First-principles data

* TiMoGe (Pnma): r²SCAN mean interband ε2 from 800 to 2500 nm 35
* TiTa3Fe4 (P4/mmm): r²SCAN mean interband ε2 from 800 to 2500 nm 25
* Ni9IrZn2 (#123): r²SCAN mean interband ε2 from 800 to 2500 nm 60
* CaAu8In2 (#12): r²SCAN mean interband ε2 from 800 to 2500 nm 61
* Sc3AsTe2 (#15): r²SCAN mean interband ε2 from 800 to 2500 nm 13
* Sc2Rh2In (#71): r²SCAN mean interband ε2 from 800 to 2500 nm 24
* Mg2ZnIn (#139): r²SCAN mean interband ε2 from 800 to 2500 nm 19
* Ba5Ag2N2 (C2/m): r2SCAN+rVV10 mean interband ε2 from 800 to 2500 nm 13
* NiTi3S6 (R-3): r²SCAN mean interband ε2 from 800 to 2500 nm 15
* La8Sb4AsSe3 (#166): r2SCAN+rVV10 mean interband ε2 from 800 to 2500 nm 1.5
* Sc2MgRh2 (#71): r²SCAN mean interband ε2 from 800 to 2500 nm 29
* Ca5Au2Ge (#140): r²SCAN mean interband ε2 from 800 to 2500 nm 32